crystal & symmetry & system & functional & remark & hole mass (harmonic mean over directions) [m_e] \\
\hline
monoclinic C$_3$H$_3$BrN$_2$O$_3$ & P2$_1$/m & -1% biaxial strain in the (001) plane & HISS & doubtful & 2.544 \\
monoclinic C$_2$N$_4$O$_4$S$_3$ & C2/c & - & rVV10 & - & 3.821 \\
triclinic C$_7$H$_3$ClN$_2$O$_2$ & P$\bar{1}$ & at 3 GPa & r²SCAN+D3(BJ)-ATM & doubtful & 2.791 \\
Ti2SnHfS8 & P3m1 & - & HLE16 & - & 1.698 \\